DFT results

Crystal  Symmetry  Case  Method  Result
tetragonal SnAlAgTe4  I-4  at 300 K  r2SCAN+rVV10  ω at 50% κph accumulation 26 cm⁻¹; ω at 90% κph accumulation 46 cm⁻¹
orthorhombic Ru4Si3  Pnma  at 600 K  r²SCAN  ω at 50% κph accumulation 72 cm⁻¹; ω at 90% κph accumulation 189 cm⁻¹
monoclinic Li3TeO4H  P2_1/m  -  r2SCAN+rVV10  single-axis rms displacement u_rms (Li, 298 K) 0.121 Å; single-axis rms displacement u_rms (H, 298 K) 0.186 Å; single-axis rms displacement u_rms (Te, 298 K) 0.095 Å; single-axis rms displacement u_rms (O, 298 K) 0.114 Å
orthorhombic InO2H  Pmn2_1  free holes  r2SCAN + SOC  300 K Seebeck coefficient when doped to 1e+18 carriers per cubic centimeter 696 μV/K; 300 K Seebeck coefficient when doped to 1e+19 carriers per cubic centimeter 499 μV/K; 300 K Seebeck coefficient when doped to 1e+20 carriers per cubic centimeter 308 μV/K; 300 K Seebeck coefficient when doped to 1e+21 carriers per cubic centimeter 160 μV/K
orthorhombic Sc3As2Se  Immm  -  r²SCAN  resistivity at 300 K with current parallel to a 17 μΩ cm; 300 K resistivity in the b direction 16 μΩ cm; ρ (I ∥ c) at 300 K 17 μΩ cm
tetragonal BaBr2F8  I-4  -  r²SCAN  powder SHG coefficient 0.54 pm/V; largest nonlinear optical coefficient d with fundamental and second harmonic polarised in the same direction 0.74 pm/V; Miller coefficient 0.152 pm/V
ZnFeF4  Cmmm  -  r2SCAN+U  shortest Zn–F distance 1.98 Å; shortest Fe–F distance 2.02 Å
Sr2BiGaSe5  Cmc21  at 600 K  r2SCAN+rVV10  cubic anharmonic force as a percentage of the harmonic force at classical thermal displacements 29; 100 × τ_4ph⁻¹/τ_total⁻¹ for heat-carrying modes 15; coherences' conductivity κC as a percentage of total lattice thermal conductivity 28